DFT results

WC gives LaCu₂Pt₃ in Cmmm, orthorhombic (remark: doubtful: it includes the strain energy of another functional's geometry) an enthalpy of mixing ΔH_mix from the P6/mmm end members LaCu₅ and LaPt₅ of -125.9 meV/atom.